According to r²SCAN+rVV10, GaN(10-10) with one F on each top Ga and one H on each top N, after 3.0 N per nm² are each replaced by 3 F (periodic surface cell, 0.99 nm² in area) (remark: a rebuilt layer, which a real surface needn't reach) has a mean Bader charge before the modification (lifted surface Ga bonded to 3 F of the added atoms) of 1.69 e and a mean Bader charge after the modification (lifted surface Ga bonded to 3 F of the added atoms) of 2.18 e.
At the r²SCAN+rVV10 level, Si0.5Ge0.5(100)-(2×1), with one H on each dimer atom, after replacing 0.8 H per nm² by F (1.23 nm² cell) (remark: one random arrangement of the alloy) shows a mean Bader charge before the modification (surface Si bonded to 1 F of the added atoms) of 0.96 e, a mean Bader charge after the modification (surface Si bonded to 1 F of the added atoms) of 1.13 e, a mean length of the intact back bonds to Ge before the modification (surface Si bonded to 1 F of the added atoms) of 2.407 Å and a mean length of the intact back bonds to Ge after the modification (surface Si bonded to 1 F of the added atoms) of 2.407 Å.
At the r²SCAN+rVV10 level, H-terminated Ge(111) (one H per top Ge atom) with 6.4 H per nm² additionally adsorbed (periodic surface cell, 1.25 nm² in area) (remark: a rebuilt layer, which a real surface needn't reach) shows a mean Bader charge before the modification (lifted surface Ge bonded to 2 H of the added atoms) of 0.31 e and a mean Bader charge after the modification (lifted surface Ge bonded to 2 H of the added atoms) of 0.97 e.
At the r²SCAN+rVV10 level, initially bare rutile GeO2(110), after replacing 0.9 O per nm² by S (periodic surface cell, 1.07 nm² in area) (remark: sensitive to the slab's thickness) shows a mean Bader charge before the modification (surface Ge bonded to 1 S of the added atoms) of 2.56 e, a mean Bader charge after the modification (surface Ge bonded to 1 S of the added atoms) of 2.34 e, a mean length of the intact back bonds to O before the modification (surface Ge bonded to 1 S of the added atoms) of 1.935 Å and a mean length of the intact back bonds to O after the modification (surface Ge bonded to 1 S of the added atoms) of 1.937 Å.
At the r²SCAN+rVV10 level, initially bare tetragonal SrTiO3(001), TiO2-ended, after replacing 7.4 O per nm² by S (periodic surface cell, 1.21 nm² in area) (remark: a rebuilt layer, which a real surface needn't reach) shows a mean Bader charge before the modification (lifted surface Sr bonded to 4 S of the added atoms) of 1.62 e, a mean Bader charge after the modification (lifted surface Sr bonded to 4 S of the added atoms) of 1.61 e, a mean length of the intact back bonds to O before the modification (lifted surface Sr bonded to 4 S of the added atoms) of 2.628 Å and a mean length of the intact back bonds to O after the modification (lifted surface Sr bonded to 4 S of the added atoms) of 2.461 Å.
According to r²SCAN+rVV10, initially bare α-quartz SiO2(0001), closed by siloxane bridges, after replacing 7.0 O per nm² by S (periodic surface cell, 1.44 nm² in area) has a mean Bader charge before the modification (surface Si bonded to 1 S of the added atoms) of 3.35 e, a mean Bader charge after the modification (surface Si bonded to 1 S of the added atoms) of 3.24 e, a mean length of the intact back bonds to O before the modification (surface Si bonded to 1 S of the added atoms) of 1.612 Å and a mean length of the intact back bonds to O after the modification (surface Si bonded to 1 S of the added atoms) of 1.619 Å.
According to r²SCAN+rVV10, the (100) face of cubic TaN carrying 7.8 adsorbed oxygen atoms per nm², with no adsorbates beforehand (periodic surface cell, 0.77 nm² in area) (remark: a rebuilt layer, which a real surface needn't reach; r2SCAN+rVV10's magnetism here may be an artefact; the starting surface has a lower form) has a mean Bader charge before the modification (lifted surface Ta bonded to 4 O of the added atoms) of 1.90 e, a mean Bader charge after the modification (lifted surface Ta bonded to 4 O of the added atoms) of 2.78 e, a mean length of the intact back bonds to N before the modification (lifted surface Ta bonded to 4 O of the added atoms) of 2.220 Å and a mean length of the intact back bonds to N after the modification (lifted surface Ta bonded to 4 O of the added atoms) of 1.908 Å.
At the r²SCAN+rVV10 level, initially clean Pd(111) after adsorption of 15.3 Br atoms per nm² (periodic surface cell, 0.79 nm² in area) (remark: a rebuilt layer, which a real surface needn't reach; its electronic state is in doubt; r2SCAN+rVV10's magnetism here may be an artefact) shows a mean Bader charge before the modification (lifted surface Pd bonded to 4 Br of the added atoms) of -0.04 e, a mean Bader charge after the modification (lifted surface Pd bonded to 4 Br of the added atoms) of 0.45 e, a mean length of the intact back bonds to Pd before the modification (lifted surface Pd bonded to 4 Br of the added atoms) of 2.751 Å and a mean length of the intact back bonds to Pd after the modification (lifted surface Pd bonded to 4 Br of the added atoms) of 3.349 Å.
According to r²SCAN+rVV10, Br-for-H exchanged 4H-SiC(000-1) (1.0 per nm²) starting from one H on every top C (periodic surface cell, 0.98 nm² in area) (remark: on the hexagonally stacked one of this polytype's two terraces) has a mean Bader charge before the modification (surface C bonded to 1 Br of the added atoms) of -2.19 e, a mean Bader charge after the modification (surface C bonded to 1 Br of the added atoms) of -2.05 e, a mean length of the intact back bonds to Si before the modification (surface C bonded to 1 Br of the added atoms) of 1.873 Å and a mean length of the intact back bonds to Si after the modification (surface C bonded to 1 Br of the added atoms) of 1.885 Å.
According to r²SCAN+rVV10, initially clean Mo(211) after adsorption of 4.1 N atoms per nm² (periodic surface cell, 0.97 nm² in area) (remark: a rebuilt layer, which a real surface needn't reach; r2SCAN+rVV10's magnetism here may be an artefact) has a mean Bader charge before the modification (surface Mo bonded to 1 N of the added atoms) of -0.02 e, a mean Bader charge after the modification (surface Mo bonded to 1 N of the added atoms) of 0.33 e, a mean length of the intact back bonds to Mo before the modification (surface Mo bonded to 1 N of the added atoms) of 2.690 Å and a mean length of the intact back bonds to Mo after the modification (surface Mo bonded to 1 N of the added atoms) of 2.738 Å.
According to r²SCAN+rVV10, a rearranged form of amorphous Si3N4 with NH2 and NH, after adsorbing 1.7 HF per nm² (1.16 nm² cell) (remark: a rebuilt layer, which a real surface needn't reach; one patch of a glass that a learned potential made; the starting surface has a lower form) has a mean Bader charge before the modification (surface N bonded to 1 H of the added atoms) of -2.18 e and a mean Bader charge after the modification (surface N bonded to 1 H of the added atoms) of -1.84 e.